Computed values

With a mean-field microkinetic model on r2SCAN+rVV10//rev-vdW-DF2 (worse than guessing on published processes), we obtain for molybdenum thermal ALD on the Mo(110) surface by alternating Mo(CH2CHCH2)4 and HCOOH pulses (doses: 10 Pa for 2 s then 100 Pa for 10 s, with 5 s purges) (remark: this model missed its lab check; the precursor already loosens a ligand as it lands; the model has no sink for the precursor's carbon, so any that stays limits growth; saturation is unsure, as dense layers rebuild the surface; self-limited growth, with solid MoO2 favoured) a net per-cycle Mo growth at 400 °C of 1.2 atoms/nm².